Computed values

formula & system & method & remark & result \\
\hline
diamond-cubic Ge & interstitial O atom adjacent to a substitutional Sb dopant, defect charge +1, lattice constants taken from experiment & DFT (r2SCAN) & such values missed their lab check; one k-point can split like atoms by about 0.3 eV & initial-state Ge 2p binding-energy shift from the perfect crystal (one atom 1.7 Å from the defect's centre) 0.26 eV; initial-state Ge 2p binding-energy shift from the perfect crystal (one atom 2.8 Å from the defect's centre) 0.47 eV; initial-state Ge 2p binding-energy shift from the perfect crystal (one atom 3.0 Å from the defect's centre) 0.46 eV; initial-state Ge 2p binding-energy shift from the perfect crystal (one atom 3.2 Å from the defect's centre) -0.02 eV; initial-state Ge 2p binding-energy shift from the perfect crystal (one atom 3.5 Å from the defect's centre) 0.11 eV; initial-state Ge 2p binding-energy shift from the perfect crystal (one atom 3.6 Å from the defect's centre, the lower in value of 2 sorts there) 0.17 eV \\
zinc-blende GaAs & As vacancy adjacent to a B-on-Ga substitution, total magnetization (μB): 0 for q = +1, 1 for q = 0, metastable minimum for q = 0 & HISS & from an extrapolated curve; such barriers missed their lab check, and real ones can be far lower & classical capture barrier from the configuration-coordinate curves (hole capture at charge 0) 0.79 eV \\
oxidative addition reaction Ru(C6H6) + PH3 → RuH(C6H6)(PH2) in the gas phase & - & CCSD(T)//ωB97X-D3(BJ) (ωB97X-V for some structures) & the same calculation in ωB97M-V missed its lab check on transition metals' reaction enthalpies & reaction enthalpy at 298 K -243.3 kJ/mol \\
wurtzite GaN & N vacancy adjacent to an O-on-N substitution, total spin moment of 1 μB in the +1 charge state and 0 μB in the 0 charge state & HISS & this method missed its lab check & transition level above valence band (+1/0) 3.03 eV; transition level below conduction band (+1/0) 1.03 eV \\
monoclinic Ga2O3 & P-on-O substitution, on the O site with 4 Ga neighbours at a mean 2.01 Å, and after taking an electron on the O site with 3 Ga neighbours at a mean 1.87 Å, net spin 0 μB at charge +7 and 1 μB at charge +6 & HISS + one-dimensional multiphonon theory with HSE06 coupling & it has rearranged away from the named sites; the same atoms are lower as another defect; one charge is never the lowest (negative U); an unsure charge correction; one vibration describes it poorly; from an extrapolated curve; near or past the s-wave limit, so it only shows fast capture; such values missed their lab check badly, and real capture can be far faster & direct multiphonon capture cross-section at 300 K (electron capture at charge +7) 9.3e-12 cm² \\
amorphous In-Ga-Zn-O (In:Ga:Zn = 3:2:1) & 11 non-hydroxyl O atoms (those within 4 Å of the defect) at interstitial H (charge +1; as a hydroxyl; nearest metals In at 2.6 Å, In at 2.7 Å, In at 2.7 Å, Ga at 2.8 Å and In at 3.0 Å) & DFT (r2SCAN) & not checked against measurements; a learned potential made the glass; without the cell's charged background, about 0.2 eV higher per unit of positive charge & mean initial-state O 1s binding-energy shift (relative to the same atoms without the defect) 0.06 eV \\
gaseous PtBr2 & name: platinum dibromide & binary-encounter-Bethe (BEB) theory on G0W0 levels//ωB97X-D3(BJ) & not checked against measurements & total electron-impact ionization cross section at 12 eV 0.701 Å²; total electron-impact ionization cross section at 15 eV 3.18 Å²; total electron-impact ionization cross section at 20 eV 6.88 Å²; total electron-impact ionization cross section at 30 eV 11.3 Å²; total electron-impact ionization cross section at 50 eV 14.4 Å²; total electron-impact ionization cross section at 70 eV 14.7 Å² \\
the reaction NiCp2* + H* → Ni(Cp)* + CpH* on Al-terminated Ni2Al3(10-11) & - & harmonic transition-state theory on rev-vdW-DF2 & this method missed its lab check on barriers; the path may rise further; only an estimate, as no saddle converged & log10 of the forward rate constant in s⁻¹ (200 °C, per site at unit coverages) -5.9; log10 of the forward rate constant in s⁻¹ (300 °C, per site at unit coverages) -2.5; log10 of the forward rate constant in s⁻¹ (400 °C, per site at unit coverages) -0.2; log10 of the backward rate constant in s⁻¹ (300 °C, per site at unit coverages) -27.3 \\